Simulation summary

With r²SCAN, we obtain for barium indium gallium oxide (Ba2In3GaO8) (space group R-3m) a bulk modulus B of 124 GPa.
With PET-MAD-S 1.6 (machine-learned potential), we obtain for Pd6CuAs (space group I4/mmm) an elastic stiffness coefficient c44 of 71.86 GPa, a polycrystalline Poisson's ratio ν (Hill average) of 0.373, a longitudinal sound velocity vl (polycrystalline) of 4.431 km/s, a vt (polycrystal) of 1.992 km/s and a Debye characteristic temperature from elastic data of 274.9 K.
Calculations on a (10-10)-cut slab of ytterbium gold antimonide (YbAuSb) (about 8 Å thick, with Ag for the outermost Au) with GGA-PBEsol (remark: doubtful: the average over energy may be far from the value at the Fermi level itself, and can even change the other way) yield a DOS near EF (about ±0.2 eV) of 3.590 states/eV per atom.
With GGA-PBEsol, we obtain for the (101) facet of Sc5PtAu4 intermetallic (space group P4/mmm) (13.2 Å film) an E_surf of 1.6 J/m².
With GGA-PBEsol, we obtain for Ba2PtNi intermetallic (space group R3m) a calculated band gap Eg of 0.0 eV.
With GGA-PBEsol, we obtain for bismuth at the selenium position (site 1 of 3) in ordered Cd0.75Hg0.25Se (space group Pmn21) (1 in 16) a calculated energy separation between the highest filled and lowest empty states of 0.000 eV.
Calculations on the (100) facet of rubidium palladium hydride (Rb2PdH4) (space group I4/mmm) (9.0 Å film) with PET-OMAD-S (machine-learned potential) yield an E_surf of 0.2 J/m².
With r²SCAN, we obtain for Ga5SbAs2Se3 (space group Pmm2) a vt (polycrystal) of 2.321 km/s and a Debye characteristic temperature from elastic data of 261.8 K.